DFT results

With PBEsol, we obtain for V3Cu2 (space group I4/mmm) (at 6 GPa) a cell volume per atom of 12.0 Å³/atom.

Calculations on Sr2SnO2S2 (space group No. 12) with DD-PBE0 yield a computed Eg of 3.89 eV.

With HSE06, we obtain for Ga2AlP3 (space group No. 156) (ε_biax = -1% in the (0001) plane) a computed minimum direct band gap of 3.000 eV.

With PBEsol, we obtain for Rb2ZnCdOSe2 (space group No. 8) a B0 of 28 GPa.

With r2SCAN+rVV10, we obtain for Sr6HfO8 (space group No. 225) (remark: doubtful) a hole eff. mass (directional harmonic avg.) of 1.386 m_e.

Calculations on In4GaAsSb4 (space group No. 160) (pressurized to 3 GPa) with PBEsol yield a softest optical mode frequency at q = 0 (negative if unstable) of 23.43 cm^-1.

Calculations on Ga2AlP2As (space group No. 119) (pressurized to 2 GPa) with PBEsol yield a cell volume per atom of 20.6 Å³/atom.

With PET-MAD-S 1.6 (machine-learned potential), we obtain for BaSrZn2SiGa (space group P3m1) (remark: without LO-TO splitting) a top zone-centre optical mode of 257 cm^-1.

With HLE17, we obtain for Al2PBi (space group No. 122) a hole eff. mass (directional harmonic avg.) of 0.251 m_e.

With PET-OMAD-S (machine-learned potential), we obtain for InScO3 (space group No. 194) an elastic stiffness c44 of 64.22 GPa, a Voigt-Reuss-Hill Poisson ratio ν_VRH of 0.328, a polycrystalline longitudinal elastic wave velocity vl of 6.679 km s⁻¹, a vt (polycrystal) of 3.378 km s⁻¹ and a θD from elastic constants of 482.8 K.

With HSE06, we obtain for WNi3 (space group No. 139) a computed Eg of 0.00 eV.

Calculations on Ca2Ag3Sn (space group No. 166) with r²SCAN yield a bulk resistivity × MFP, c direction of 11.79 10⁻¹⁶ Ω m².

Calculations on NbWS4 (space group P2/m) with vdW-DF2 (remark: doubtful: the cell and its end members may not have kept one structure) yield a ΔH_mix relative to NbS2 (P-3m1) and WS2 (P-3m1) of 1.715 meV/atom.

Calculations on CdHg4STe4 (space group No. 44) with SOGGA11 (remark: without LO-TO splitting) yield a top zone-centre optical mode of 198 cm^-1.

With r2SCAN+rVV10, we obtain for Sn3S2Se2Te2 (space group P3m1) a DOS near EF (about ±0.2 eV) of 0.213 states/eV per atom.

With PBEsol, we obtain for CaMg2H6 (space group P4/mmm) a low-frequency dielectric constant of 12.9.

With PBEsol, we obtain for Al3PAs2 (space group No. 156) an elastic stiffness c13 of 40.71 GPa, an elastic stiffness c33 of 149.3 GPa, an elastic stiffness c44 of 36.68 GPa, a Voigt-Reuss-Hill Poisson ratio ν_VRH of 0.271, an empirical Vickers hardness estimate of 6.290 GPa and a polycrystalline longitudinal elastic wave velocity vl of 6.348 km s⁻¹.

With PBEsol, we obtain for RaAu2F6 (space group No. 71) a formation enthalpy of -1.80 eV/atom.

Calculations on InAl3N3P (space group No. 6) with PET-OMAD-S (machine-learned potential) yield a cell volume per atom of 13.7 Å³/atom.

Calculations on Ag2HgSnS2Te2 (space group No. 42) with r²SCAN yield a formation enthalpy of -0.22 eV/atom.

Calculations on HfZr3Pd6Ag2 (space group No. 107) with SevenNet-0 (machine-learned potential) yield a cell volume per atom of 17.9 Å³/atom.

With HISS, we obtain for CdZn4S3Te2 (space group No. 160) (ε_biax = -0.75% in the (11-20) plane) a computed minimum direct band gap of 1.675 eV, a strain energy of 0.967 meV/atom and a mean in-plane stress σ∥ (positive = tensile) of -0.860 GPa.

Calculations on K2ThPbSeS3 (space group Pm) with PBEsol yield a hole eff. mass (directional harmonic avg.) of 0.624 m_e, a polycrystalline shear modulus in the Voigt-Reuss-Hill approximation of 21.49 GPa, an E_VRH of 54.17 GPa, a Voigt-Reuss-Hill Poisson ratio ν_VRH of 0.260 and a polycrystalline longitudinal elastic wave velocity vl of 3.630 km s⁻¹.

With HSE06+D3(BJ), we obtain for tantalum disulfide (space group No. 166) (-0.8% uniaxial strain parallel to [1-100]) a computed Eg of 0.00 eV.